At the vdW-DF-C09 level, H substituting for O in OsO2 (P42/mnm) (1 in 16) (remark: doubtful: it includes the strain energy of another functional's geometry) shows a substitution energy E$_{sub}$ of 3.52 eV. At the DFT-PBE level, the (0 1 0) facet of InScAl$_{2}$O$_{6}$ (P2$_{1}$/c) (7.7-Å-thick slab) shows a ⟨d$_{NN}$⟩ of 1.824 Å, a distance between the top and bottom atomic planes of the slab of 6.657 Å and a minimum interatomic distance of 1.739 Å. At the PET-OMat-S (machine-learned potential) level, the Pb$_\text{Au}$ defect in AuSbTe$_{2}$ (R3m) (1 out of 7) (remark: doubtful: it includes the strain energy of another functional's geometry) shows a substitution energy E$_{sub}$ of 0.00 eV. At the PBE+D3(BJ) level, the Mg$_\text{Ga}$ defect in GaAlB$_{2}$N$_{4}$ (Cm) (1 out of 4) (remark: doubtful: it includes the strain energy of another functional's geometry) shows a substitution energy E$_{sub}$ of 1.24 eV.